Computed values

Crystal  Space group  Case  Method  Remark  Result
AgZnInSe₃  Cm, #8  H interstitial (Hᵢ), Δμ at the growth limit of lowest defect ΔH_f  r2SCAN+rVV10 with HSE06 band edges  -  formation energy at the VBM for charge state +1 0.81 eV; formation energy at the VBM for charge state 0 1.75 eV; formation energy at the VBM for charge state -1 2.75 eV
Ba₂SrTeO₆  R3̄, #148  H interstitial (Hᵢ), Δμ at the growth limit of lowest defect ΔH_f  r2SCAN with HSE06 band edges  -  formation energy at the VBM for charge state +1 -1.57 eV; formation energy at the VBM for charge state 0 2.71 eV; formation energy at the VBM for charge state -1 6.35 eV
Y(CN₂)F  P2₁/m, #11  Mg dopant on an Y site (MgY), host decomposition products as atomic reservoirs  r2SCAN with HSE06 band edges  further charges may be stable  formation energy at the VBM for charge state 0 3.43 eV; formation energy at the VBM for charge state -1 4.30 eV
LaYTe₃  Cmcm, #63  Te vacancy (VTe), 8f (0, 0.35, 0.56), growth conditions giving the lowest defect formation energy  r2SCAN+rVV10 with HSE06 band edges  further charges may be stable  formation energy at the VBM for charge state +2 0.54 eV; formation energy at the VBM for charge state +1 1.02 eV; formation energy at the VBM for charge state 0 1.57 eV